| crystal | symmetry | system | theory | remark | result |
|---|---|---|---|---|---|
| amorphous In-Ga-Zn oxide (In:Ga:Zn = 4:1:1) | - | In atom (bonded to 5 O; 3.48 Å from the defect) at an O vacancy with one H 4.0 Å away (charge -1; as H on metal; the missing O was bonded to 4 In; the metals nearest to the vacant site are In at 1.7 Å, In at 1.9 Å, In at 2.0 Å, Zn at 3.7 Å and Ga at 3.8 Å) | r2SCAN | such values missed their lab check, which had only other elements; a learned potential made the glass; metals trap two of the electrons, and in HSE06 such forms are almost never as stable as charge +1 | quadrupole coupling C_Q of ¹¹⁵In 284 MHz; field-gradient asymmetry η 0.41 |
| lone Ta adatom on stepped Ru(0001) at the B step (triangular microfacet) | - | - | transition-state theory on PBEsol | the same calculation in r2SCAN+rVV10 missed its lab check on barriers; the prefactor is assumed, and may be tenfold off | rate per path of descending the step by exchange (25 °C) 470 s⁻¹; rate per path of descending the step by exchange (100 °C) 41000 s⁻¹; rate per path of descending the step by exchange (250 °C) 6.7e+06 s⁻¹; rate per path of descending the step by exchange (400 °C) 1.1e+08 s⁻¹ |
| niobium(III) nitride | P$\bar{6}$m2, no. 187 | Rh impurity, rich limits set by the pure elements or spontaneous vacancies, ignoring other compounds | optB86b-vdW on r2SCAN geometries | the same calculation in r2SCAN missed its lab check | equilibrium activation energy of diffusion by Nb vacancies, from its most stable site (Nb-rich) 5.83 eV; equilibrium activation energy of diffusion by Nb vacancies, from its most stable site (N-rich) 3.16 eV |
| elemental tantalum | Im$\bar{3}$m, no. 229 | palladium replacing tantalum at the pure screw (1/2)⟨111⟩ dislocation, Burgers vector 1/2⟨111⟩, line along ⟨111⟩, one defect per 8.5 Å of line | PBEsol | - | distance from Pd to its nearest atom (at the core) 2.80 Å; Löwdin charge of Pd (at the core) 0.39 e; distance of its best site from the core's centre 5.8 Å; excess Voronoi volume of its best site in the clean core -0.3 % |
| amorphous In-Zn oxide (In:Zn = 1:3) | - | Zn atom (bonded to 4 O at 1.87 to 2.09 Å), defect-free, quenched sample 6 | LAK on r2SCAN geometries | such values missed their lab check; a learned potential made the glass | quadrupole coupling C_Q of ⁶⁷Zn -22.9 MHz |
| Ni$_{2}$Al$_{3}$ | P$\bar{3}$m1, no. 164 | Re atom occupying an Al lattice site, the lowest of the inequivalent sites, rich limits set by the pure elements or spontaneous vacancies, ignoring other compounds | PBEsol on r2SCAN geometries | not checked against measurements | solution energy (Ni-rich, Re from bulk Re) 1.55 eV; solution energy (Al-rich, Re from bulk Re) 2.59 eV |
| unpassivated (110) face of rutile-structured SnO$_{2}$ | - | ordered monolayer of the carboxylic acid C12H25NO2 (R-COOH → RCOO* + H*, R = 11-aminoundecyl, H* on a surface anion), 3.11 molecules per nm², 2 per cell | rev-vdW-DF2 | this kind of calculation missed its lab check; sensitive to the slab's thickness | monolayer thickness (from the uncoated surface's top atom to the molecules', not counting H) 10.1 Å |
| luzonite Ga$_{0.75}$Al$_{0.25}$As | P$\bar{4}$3m, no. 215 | Rh atom occupying an Al lattice site, an ordered alloy | r2SCAN | - | distance from the Rh atom to its nearest neighbour, As (charge +2) 2.38 Å; displacement of the Rh atom from the lattice site (charge +2) 0.02 Å; distance from the Rh atom to its nearest neighbour, As (charge +1) 2.39 Å; displacement of the Rh atom from the lattice site (charge +1) 0.09 Å; distance from the Rh atom to its nearest neighbour, As (charge -2) 2.39 Å; displacement of the Rh atom from the lattice site (charge -2) 0.20 Å |
| bare (0001) surface of α-Al$_{2}$O$_{3}$ | - | C atom (bonded to 3 H and C; one of 2 alike) of intact adsorbed HNEt2, coverage 0.73 per nm² | r2SCAN on r2SCAN+rVV10 geometries | - | Bader charge of C (ground state) 0.02 e; Bader charge of C (with the core hole, counting its charge) -1.12 e; adsorbate's gain of Bader electrons with the core hole (which overstates the charge transfer) 0.07; range of the initial-state C 1s shifts over the like atoms (highest less lowest) 0.05 eV |
| amorphous InGaZnO_x (In/Ga/Zn molar ratio 3/1/1) | - | O atom (bonded to 3 In and 1 Zn; 3.96 Å from the defect) at an O vacancy with one H 3.9 Å away (charge +1; as H on metal; the missing O was bonded to 1 In and 3 Zn; the metals nearest to the vacant site are Zn at 2.0 Å, Zn at 2.1 Å, Zn at 2.4 Å, In at 2.5 Å and In at 3.0 Å) | r2SCAN | not checked against measurements; a learned potential made the glass; without the cell's charged background, about 0.2 eV higher per unit of positive charge; with the core hole its sign may differ | initial-state O 1s binding-energy shift (relative to its element's mean in the defect-free film) 0.28 eV; initial-state O 1s binding-energy shift (relative to the same atom without the defect) 0.07 eV |
| surface obtained from bare rutile GeO$_{2}$(110) by removing 8.4 O per nm² and incorporating 2 F for every O lost | - | reaction O(surface) + F2(g) → 2 F(surface) + 1/2 O2(g), 1.07 nm² cell | rev-vdW-DF2//r2SCAN+rVV10 | not checked against measurements; sensitive to the slab's thickness | mean reaction energy (from zero up to this coverage) -3.79 eV |
| Ti(0001) with 0.8 I per nm² on its terrace | - | etch step *Ti + *I → TiI(g) (the Ti is an adatom, and takes I from the terrace), 1.19 nm² cell | rev-vdW-DF2//r2SCAN+rVV10 | not checked against measurements; its electronic state is in doubt; r2SCAN+rVV10's magnetism here may be an artefact; the open-shell product is less sure | overall barrier (largest rise from any state to a later one, desorption included) 5.15 eV |
| reaction AlH(CH3)2* → AlH(CH3)* + CH3* on Al-terminated RuAl(100) precovered with 2.5 (EtCp) per nm² | - | 1.61 nm² cell | harmonic transition-state theory on rev-vdW-DF2 | this method missed its lab check on clean surfaces' barriers; the layer rearranges into a higher form than its reference, and a lower one may exist; the barrier may be too high, as the path starts above the reactants' lowest state; the search may have missed a lower arrangement of the layer; the barrier may be too low, as DFT didn't follow the whole path | log10 of the forward rate constant in s⁻¹ (200 °C) -3.3; log10 of the forward rate constant in s⁻¹ (300 °C) -0.5; log10 of the forward rate constant in s⁻¹ (400 °C) 1.6; log10 of the backward rate constant in s⁻¹ (300 °C, per site at unit coverages) 1.8 |
| the reactant complex of the gas-phase ligand exchange Hf(N(CH3)2)4 + Zn(C2H5)2 → Hf(N(CH3)2)3(C2H5) + Zn(N(CH3)2)(C2H5) | - | singlet | PW6B95-D3(BJ)//ωB97X-D3(BJ) | not checked against measurements | enthalpy at 298 K relative to the separated reactants -45.2 kJ/mol |
| HF$_{2}$⁻-induced rupture of the Ge–Ge bond in the model germanium cluster GeH(GeH$_{3}$)$_{2}$-GeH$_{3}$ in water with NH$_{4}$⁺ present | - | 3 further explicit waters, etchant at 1 mol/L, its parts already together, direct path with no adduct | ωB97M-V/SMD//B3LYP-D4 | this method missed its lab check; the change with temperature is unreliable; rough, as its top isn't a saddle; ωB97M-V's barriers for Ge and SiGe are far above those from measured etch rates | Gibbs energy barrier at 80 °C (largest rise from the reactants or any minimum reached first) 165.6 kJ/mol; log10 of the Eyring rate per bond in s⁻¹ (80 °C, 1 mol/L of preassociated etchant) -11.6 |
| a single Ge adatom on Mo(211) | - | - | transition-state theory on RPBE with r2SCAN+rVV10's prefactor | the same calculation in r2SCAN+rVV10 missed its lab check on barriers; the prefactor is assumed, and may be tenfold off | rate per path of exchange with a surface atom (25 °C) 4.4e-15 s⁻¹; rate per path of exchange with a surface atom (100 °C) 1.1e-09 s⁻¹; rate per path of exchange with a surface atom (250 °C) 0.0014 s⁻¹; rate per path of exchange with a surface atom (400 °C) 3.6 s⁻¹ |
| metal-insulator-metal stack of monoclinic (010) ZrO$_{2}$ with (001) TiN electrodes and an additional oxygen dose of 5.5 × 10¹⁴ atoms/cm² | - | Ti atom (bonded to 1 O at 1.83 Å, 4 N at 1.95 to 2.23 Å and 1 F at 2.36 Å; bonded to the added F; in the electrode's outer plane) at F on N's site (in the electrode's outer plane) in a stack | PBEsol ΔSCF on r2SCAN geometries | atoms' shifts narrowly missed their lab check; one small model of the interface | core-level Ti 2p binding-energy shift (relative to the same atom without the defect) -0.23 eV; initial-state part of the Ti 2p shift (relative to the same atom without the defect) -0.21 eV; final-state (screening) part of the Ti 2p shift (relative to the same atom without the defect) -0.02 eV |
| niobium diboride | P6/mmm, no. 191 | Rh atom occupying a B lattice site | r2SCAN | not checked against measurements; the ideal crystal is unstable in this method | solution energy (against bulk Rh and bulk B) 1.58 eV |
| niobium disilicide | P6$_{2}$22, no. 180 | interstitial Al diffusion | r2SCAN | - | magnetic moment of Al (in the lowest state) 0 μB; relaxation volume (in the lowest state) 20.0 Å³; shortest Al-Si distance (in the lowest state) 2.28 Å; shortest Al-Nb distance (in the lowest state) 2.52 Å |
| association complex formed by Ta(CH$_{3}$)$_{2}$Cl$_{3}$ and Al(CH$_{3}$)$_{3}$ in the gas phase before they exchange ligands to yield Ta(CH$_{3}$)$_{3}$Cl$_{2}$ and Al(CH$_{3}$)$_{2}$Cl | - | singlet | ωB97X-D3(BJ) | - | entropy at 298 K and 1 bar relative to the separated reactants -162.6 J/(mol K); total Hirshfeld charge on the first reactant's atoms 0.23 e |
| Pd$_{2}$Al$_{3}$ | P$\bar{3}$m1, no. 164 | interstitial O atom, having pushed one Pd off its site | PBEsol | not checked against measurements; a lower pair with a displaced host atom isn't counted | formation energy relative to that of O's most stable site (extreme Pd-rich limit, where a native defect costs no energy) 0.00 eV; formation energy relative to that of O's most stable site (extreme Al-rich limit, where a native defect costs no energy) 0.49 eV; formation energy relative to that of O's most stable site (chemical potentials midway between their two extremes) 0.04 eV |
| SiCl$_{4}$ adsorbed on Si-terminated CoSi$_{2}$(111) precovered with 3.4 (Cp) per nm² | - | 1.49 nm² cell | rev-vdW-DF2 | this method missed its lab check on clean surfaces; the search may have missed a lower arrangement of the layer; the clean surface's cell may differ in width | change in adsorption energy from the clean surface (positive if weaker) -0.02 eV |
| reaction Mo(N(CH3)2)4* → Mo(CH3NCH2)(N(CH3)2)3* + H* on Si-terminated tetragonal MoSi2(112) precovered with 3.6 N(CH3)2 per nm² | - | 1.65 nm² cell | r2SCAN+rVV10//rev-vdW-DF2 | the same calculation in rev-vdW-DF2 missed its lab check on clean surfaces' barriers; the clean surface was searched harder than the layer; it binds differently on the clean surface | energy of the transition state less that on the clean surface, both relative to the gas 2.43 eV |
| columbium carbide | Fm$\bar{3}$m, no. 225 | Mn impurity, rich limits set by the pure elements or spontaneous vacancies, ignoring other compounds | r2SCAN | this method missed its lab check; this route is in doubt | equilibrium activation energy of diffusion by Nb vacancies, from its most stable site (Nb-rich) 7.47 eV; equilibrium activation energy of diffusion by C vacancies, from its most stable site (Nb-rich) 5.85 eV; equilibrium activation energy of diffusion by Nb vacancies, from its most stable site (C-rich) 7.41 eV; equilibrium activation energy of diffusion by C vacancies, from its most stable site (C-rich) 6.04 eV |